- InGaZnO4 (amorphous, low density, 4.75 g/cm³), Ga atom (neighbours O at 1.83, 1.85 and 1.86 Å; H at 1.69 Å; nearest metal In at 2.97 Å; 1.69 Å from the defect) at an O vacancy holding two H (charge +2; as one H on metal and a hydroxyl; the missing O was bonded to 2 In, 1 Ga and 1 Zn; nearest metals Ga at 1.9 Å, In at 2.2 Å, In at 2.6 Å, Zn at 2.6 Å and Zn at 3.5 Å): r2SCAN ΔSCF (remark: not checked against measurements; a learned potential made the glass; without the cell's charged background, about 0.2 eV higher per unit of positive charge) core-level Ga 2p binding-energy shift (relative to its element's mean in the defect-free film) 0.45 eV